Simulation summary

crystal & case & functional & remark & shortest distance from the molecule's Cl to the surface's W [angstrom] & closest Hf···Cl contact, Hf of the molecule to Cl of an inhibitor [angstrom] & height of the precursor Hf atom above the topmost heavy atom of the undisturbed layer [angstrom] & q$_{Bader}$ of the adsorbed molecule [e] \\
\hline
clean tungsten (110) surface & HfCl4 adsorbed on a full inhibitor layer of dichlorodimethylsilane (bound by SiMe2Cl2 → SiC2H6* + 2 Cl*; 2.0 per nm²), A = 1.48 nm² per cell & r2SCAN+rVV10 & the inhibitors move aside, over an unknown barrier & 2.52 & 2.56 & 0.4 & -0.10 \\